Computed values

Crystal; Symmetry; System; Method; S at carrier concentration 1e+18 cm⁻³ and T = 300 K [μV K⁻¹]; S at carrier concentration 1e+19 cm⁻³ and T = 300 K [μV K⁻¹]; S at carrier concentration 1e+20 cm⁻³ and T = 300 K [μV K⁻¹]; S at carrier concentration 1e+21 cm⁻³ and T = 300 K [μV K⁻¹]
ScGeSe3; Cmc21; holes; HSE06 with spin–orbit coupling; 3; 3; 3; 1